Calculated properties

Bi₃Cl₁₂Y [Im3̄m] was studied in LDA (remark: doubtful: the cell and its end members may not have kept one structure), where its ΔE_mix vs. Pm3̄m BiCl₃ and Pm3̄m YCl₃ equals 13.38 meV per atom.